Computed values

Sn3Mg6La2 (P-62m) was studied in r2SCAN, where its formation energy equals -0.5 eV per atom. Mn2CrSbO6 (R3) was studied in r2SCAN+U, where its formation energy equals -2.0 eV per atom. ZrFe4Al8 (I4/mmm) was studied in r2SCAN, where its formation energy equals -0.4 eV per atom. Within rev-vdW-DF2, LaCN2F (Cmcm) is found to have a formation energy of -1.8 eV per atom.